When the (100) face of IrZn8 (I4/mmm) (4.1 Å thick) is calculated with HSE06 hybrid DFT, the density of states within about 0.2 eV of the Fermi energy is 0.294 states/eV per atom.
When RuBC (Amm2) is calculated with DFT (PBEsol), the θ_D from the mean sound velocity is 743.8 K.
When Sc5C (C2/m) is calculated with DFT (PBEsol), the computed E_gap is 0.00 eV.
We ran r2SCAN+SOC on a neutral Y antisite on the Hf site (Y_Hf) in YHfGe (P4/nmm) (24-atom supercell) and found that its density of states within about 0.4 eV of the Fermi energy is 0.695 states/eV per atom.
We ran HSE06 hybrid DFT on the (100) face of Ca3PdZn8 (C2/m) (4.4 Å thick) (remark: doubtful: it includes the strain energy of another functional's geometry) and found that its γ_surf is 0.81 J/m2.
We ran MACE-MPA-0 (machine-learned potential) on thallous nitrite (P3_121) and found that its second-order elastic constant C44 is 3.58 GPa, its Poisson's ratio from the Hill-averaged bulk and shear moduli is 0.422, its longitudinal wave speed c_L in a polycrystal is 2.144 km/s, its polycrystalline shear wave velocity is 0.788 km/s and its θ_D from the mean sound velocity is 101.7 K.
When Fe5Pt2PdNi2 (P4/mmm) is calculated with HSE06 hybrid DFT, the density of states within about 0.2 eV of the Fermi energy is 0.423 states/eV per atom, the spin polarization ratio near the Fermi energy is -51.45 % and the maximum local spin moment is 3.405 μB.
We ran r2SCAN meta-GGA on the (101) face of BaMgAsH (P4/nmm) (11.9 Å thick) and found that its ionization potential (IP) is 4.78 eV.